{"formula": "cleavage of the In–O bond of [In(OH)3-OSi(OH)3]⁻ (a cluster model for indium silicate) by HF2⁻ in water", "case": "explicit solvation by 3 extra H2O, etchant conc. 1 M, alternate mechanism to the lowest found, via initial addition of the new ligand to the metal", "xc": "ωB97M-V/C-PCM//B3LYP-D4", "remark": "this method missed its lab check; continuum solvation is poor at so high a charge; the metal has fewer neighbors than in many solids, so may react far more easily than its film; the metal may hold too few waters; ωB97M-V's barriers on metals are below measured ones; forms with a further bridge, which can be much lower, were left out", "Gibbs energy of activation at 25 °C taken as the largest increase from the reactants or any preceding minimum [kJ mol⁻¹]": 24.0}
{"formula": "(NH2 + H)/AlN(10-10) at full coverage (one NH2 atop each surface Al, one H atop each surface N)", "case": "band of the antisymmetric Si-C stretch of CH3 bonded to Si (mixed with the rock of CH3 bonded to Si; 2 modes per cell) at the reacting site after the step N-H* + SiMe3(NMe2) → N-SiMe3* + HNMe2, supercell cross-section 0.9 nm²", "xc": "r2SCAN+rVV10", "remark": "not checked against measurements; the product may have lower forms", "absolute IR intensity A per cell (E-field perpendicular to the surface) [km/mol]": 1.1}
{"formula": "a free-standing (001) film of 2 cation layers cut from polar orthorhombic (Pca21) ZrO2", "case": "polar axis c, with 2 H2O taken up on each face per 27 Å² cell", "xc": "HSE06 on r2SCAN+rVV10 geometries", "remark": "not checked against measurements; it may have no barrier to the lower form; sensitive to the arrangement of H; only metastable", "vacuum level offset ΔE_vac (positive polar face minus negative polar face) [eV]": -0.32}
{"formula": "rock-salt ZnO doped with 33.3 at.% Mn (cation basis)", "case": "zero stress, one Zn32Mn16O48 special quasirandom structure (SQS)", "xc": "r2SCAN+rVV10", "Zn effective coordination number": 6.0, "average bond length of Zn [Å]": 2.140, "Mn effective coordination number": 6.0, "average bond length of Mn [Å]": 2.184, "O effective coordination number": 6.0, "average bond length of O [Å]": 2.154}
{"formula": "CO2(ads) → CO(ads) + O(ads) over CO-precovered (6.6 per nm²) Al/Co-terminated CoAl(110)", "case": "cell cross-section 0.91 nm^2", "xc": "harmonic transition-state theory on optB88-vdW//rev-vdW-DF2", "remark": "the same calculation in rev-vdW-DF2 missed its lab check on clean surfaces' barriers; the layer rearranges into a higher form than its reference, and a lower one may exist; any barrier to entering the layer is left out", "log10 of the reactive sticking probability at 300 °C, assuming no blocking by the layer": -0.1}
{"formula": "transition state for F penetration into the Ir(111) surface", "case": "the most weakly bound atom of an adsorbed layer of 10.3 F atoms/nm² (6 per cell), with the others left on the surface, between its most stable site on the surface and that 2.15 to 4.3 Å deep", "xc": "rev-vdW-DF2", "remark": "the saddle leads to a state with a displaced host atom", "height of the fluorine atom over the uppermost atoms of the pristine surface [Å]": -3.30, "distance from the fluorine atom to its nearest iridium neighbor [Å]": 2.02, "distance between F and its nearest F neighbour in the adsorbed layer [Å]": 5.81}
{"formula": "alpha-Al2O3", "sg": "R-3c", "case": "Pt on Al's site, charge -1, spin 1, about C3 symmetry, nucleus: O with 4 Al at 1.85 to 1.99 Å, 4.8 Å from the atom with the most spin, mean of 3 alike", "xc": "r2SCAN on HSE06 geometries", "¹⁷O quadrupolar coupling constant C_Q [MHz]": 2.73, "atomic spin population (Voronoi partitioning) [electrons]": 0.005}
{"formula": "gas-phase oxidative addition Rh(EtCp) + PH3 → RhH(EtCp)(PH2)", "xc": "ωB97X-D3(BJ)", "net atomic charge of Rh in the product from Hirshfeld population analysis [e]": 0.21}